Computed values

formula	symmetry	functional	result
Ag3AsSe4	Pmn21	HSE06	calculated Eg^dir 0.98 eV
Li2CdGeTe4	I-42m	HSE06	calculated Eg^dir 1.61 eV; calculated band gap in the presence of spin-orbit coupling 1.27 eV; density 4.74 g cm⁻³; decomposition energy ΔEd (compound minus competing phases) 5 meV per atom
AgCu2PSe4	I-42m	HSE06	calculated Eg^dir 1.40 eV; density 5.47 g cm⁻³; decomposition energy ΔEd (compound minus competing phases) -3 meV per atom
strontium metavanadate (SrV2O6)	Pnma	r2SCAN+U	calculated Eg^dir 3.17 eV; calculated band gap in the presence of spin-orbit coupling 3.14 eV